Calculated properties

ωB97M-V/SMD//B3LYP-D4 with 12 explicit outer waters and a learned potential's vibrations gives the aqueous conversion of [Ca(C2O4)(OH)(H2O)5]⁻ (pentagonal bipyramidal, singlet, ligand bound by 1 carboxyl O) to [Ca(C2O4)(OH)(H2O)3]⁻ (octahedral, singlet, ligand bound by 2 carboxyl O) (balanced by liquid water; ligand, in any protonation state: oxalate) (remark: not checked against measurements; unsure by about 10 kJ/mol) a change in standard Gibbs free energy at 25 °C of 4.0 kJ mol⁻¹.